Computed values

[r2SCAN] Ba5Ag3 (#193): a-axis lattice constant = 10.01 Å, c-axis length = 7.564 Å
[r2SCAN] Nb4HgAlC2 (#38): a-axis lattice constant = 14.05 Å, unit-cell parameter b = 3.160 Å, c-axis length = 5.479 Å, D_calc = 8.508 g/cm^3, average nearest-neighbor distance = 2.368 Å, Hg–neighbour distance averaged over the 12 closest atoms = 3.095 Å